[ωB97M-V/C-PCM//B3LYP-D4] Nb–N bond cleavage in NbO(OH)2-NHNbO(OH)2 (a cluster model of the oxidized niobium nitride surface) by F⁻ in aqueous solution, explicit solvation by 3 further H2O, 1 mol dm⁻³ etchant, mechanism in which the metal first coordinates the new ligand (remark: this method missed its lab check; the change with temperature is unreliable; the metal has fewer neighbors than in many solids, so may react far more easily than its film; the metal may hold too few waters; ωB97M-V's barriers on metals are below measured ones; forms with a further bridge, which can be much lower, were left out): log10 of the Eyring rate constant per bond (s⁻¹) at 80 °C and 1 M etchant = 10.6
[ωB97M-V/C-PCM//B3LYP-D4] Si–O bond-breaking reaction of the OH⁻ anion with the silylated oxide or low-κ film model cluster Si(CH2Cl)(CH3)2-OSiH3 in water, associative pathway, 3 additional explicit waters, etchant concentration 1 mol/L (remark: this method missed its lab check; the change with temperature is unreliable): log10 of the Eyring rate constant per bond (s⁻¹) at 80 °C and 1 M etchant = 2.2
[PBE0-D3(BJ)/SMD//B3LYP-D4] HF2⁻ attack on a GeH2(SiH3)-SiH3 cluster representing SiGe with Ge–Si bond rupture in aqueous medium, 6 additional explicit water molecules, 1 M etchant, direct pathway without adduct formation (remark: this method missed its lab check; the change with temperature is unreliable; ωB97M-V's barriers for Ge and SiGe are far above those from measured etch rates): log10 of the Eyring rate constant per bond (s⁻¹) at 80 °C and 1 M etchant = -12.9
[PBE0-D3(BJ)/SMD//B3LYP-D4] solution-phase Si-Si bond oxidation of Si(SiH3)(OH)2-SiH3 (Si cluster model, oxidizer: Br2, solvent: water), etchant conc. 1 M, single-step oxidation, 3 added explicit H₂O (remark: this method missed its lab check; the change with temperature is unreliable): log10 of the Eyring rate constant per bond (s⁻¹) at 80 °C and 1 M etchant = 4.6
[LC-ωPBE-D3(BJ)/SMD//B3LYP-D4] aqueous Si(OSiH3)F2-OSiH3 + H3PO4 reaction (Si–O cleavage, SiO2 cluster model), 1 extra explicit H2O, 1 M etchant, associative mechanism (remark: this method missed its lab check; the change with temperature is unreliable): log10 of the Eyring rate constant per bond (s⁻¹) at 80 °C and 1 M etchant = 3.9, log10 of the Eyring rate constant per bond (s⁻¹) at 160 °C and 1 M etchant = 3.7
[ωB97M-V/C-PCM//B3LYP-D4] the aqueous cleavage of the Si-Si bond of Si(OH)3-SiH2BH3⁻ (a cluster model of boron-doped silicon) by OH⁻, 3 further explicit waters, etchant at 1 mol/L, associative path (remark: this method missed its lab check; the change with temperature is unreliable; continuum solvation is poor at so high a charge): log10 of the Eyring rate constant per bond (s⁻¹) at 80 °C and 1 M etchant = 0.6
[r2SCAN-D4/SMD//B3LYP-D4] aqueous Al(OH)2(H2O)-NH2 + H3PO4 reaction (Al–N cleavage, AlN cluster model), explicit solvation by 3 further H2O, 1 mol dm⁻³ etchant, mechanism in which the metal first coordinates the new ligand (remark: this method missed its lab check; the change with temperature is unreliable; the metal has fewer neighbors than in many solids, so may react far more easily than its film; the metal may hold too few waters; ωB97M-V's barriers on metals are below measured ones): log10 of the Eyring rate constant per bond (s⁻¹) at 80 °C and 1 M etchant = 6.9, log10 of the Eyring rate constant per bond (s⁻¹) at 160 °C and 1 M etchant = 8.2
[LC-ωPBE-D3(BJ)/SMD//B3LYP-D4] attack of HF on Si(OH)3-OTi(OH)3 (a cluster representing titanium silicate) that breaks the Si–O bond in water, associative pathway, 3 additional explicit waters, etchant concentration 1 mol/L (remark: this method missed its lab check; the change with temperature is unreliable; the metal has fewer neighbors than in many solids, so may react far more easily than its film; the metal may hold too few waters; forms with a further bridge, which can be much lower, were left out): log10 of the Eyring rate constant per bond (s⁻¹) at 80 °C and 1 M etchant = 5.6
[LC-ωPBE-D3(BJ)/SMD//B3LYP-D4] the aqueous cleavage of the Ge-Se bond of GeH2(OH)-SeGeH3 (a cluster model of GeSe) by acid hydrolysis with H3O⁺, 3 further explicit waters, etchant at 1 mol/L, associative path (remark: this method missed its lab check; the change with temperature is unreliable; probably too high, as the hydronium must stay beside the bond): log10 of the Eyring rate constant per bond (s⁻¹) at 80 °C and 1 M etchant = -3.8, log10 of the Eyring rate constant per bond (s⁻¹) at 160 °C and 1 M etchant = -2.5
[PBE0-D3(BJ)/SMD//B3LYP-D4] the aqueous cleavage of the Ga-N bond of Ga(OH)F(H2O)-NHGa(OH)2(H2O) (a cluster model of GaN) by HF2⁻, 3 further explicit waters, etchant at 1 mol/L, a path on which the metal first binds the new group (remark: this method missed its lab check; the change with temperature is unreliable; the metal has fewer neighbors than in many solids, so may react far more easily than its film; the metal may hold too few waters; ωB97M-V's barriers on metals are below measured ones; forms with a further bridge, which can be much lower, were left out): log10 of the Eyring rate constant per bond (s⁻¹) at 80 °C and 1 M etchant = 3.6
[PBE0-D3(BJ)/SMD//B3LYP-D4] H3O⁺-promoted hydrolysis in water of the Y-O bond in Y(OH)2(H2O)-OSi(OH)3, a cluster model of yttrium silicate, reactants plus 3 explicit H2O, etchant conc. 1 M, hydrolysis route (remark: this method missed its lab check; the change with temperature is unreliable; the metal has fewer neighbors than in many solids, so may react far more easily than its film; the metal may hold too few waters; ωB97M-V's barriers on metals are below measured ones; forms with a further bridge, which can be much lower, were left out): log10 of the Eyring rate constant per bond (s⁻¹) at 80 °C and 1 M etchant = 6.6, log10 of the Eyring rate constant per bond (s⁻¹) at 160 °C and 1 M etchant = 7.6
[r2SCAN-D4/SMD//B3LYP-D4] the aqueous cleavage of the B-O bond of B(OH)2-OSi(OH)3 (a cluster model of borosilicate glass) by acid hydrolysis with H3O⁺, 4 further explicit waters, etchant at 1 mol/L, associative path (remark: this method missed its lab check; the change with temperature is unreliable; probably too high, as the hydronium must stay beside the bond): log10 of the Eyring rate constant per bond (s⁻¹) at 80 °C and 1 M etchant = 2.7, log10 of the Eyring rate constant per bond (s⁻¹) at 160 °C and 1 M etchant = 2.6